Calculated properties

When the initial uptake of tricarbonyl(trimethylenemethane)ruthenium after the inhibitor pivalic acid (100 Pa; a full layer wherever it stays) on bare TiN(100) versus amorphous SiO2 with 4.1 OH per nm² (precursor at 10 Pa) is calculated with transition-state theory on rev-vdW-DF2//r2SCAN+rVV10 (no better than guessing on published processes) (remark: this method missed its lab check on sticking probabilities; first steps on ideal surfaces, not a film's selectivity; one patch of a glass that a learned potential made; the reference surface relaxed to a lower form; the slab has a lower form; this approach missed its lab check on selectivity; uptake on SiO2 may be too high; uptake on TiN(100) may be too low), the log10 of the uptake rate ratio, TiN(100) versus SiO2, 150 °C is -51.6.